| formula | space group | system | method | net magnetic moment μ [μ_B/atom] |
|---|---|---|---|---|
| B2 CoFe | Pm-3m | (110) surface, 9.9 Å film | DFT-LDA | 2.23 |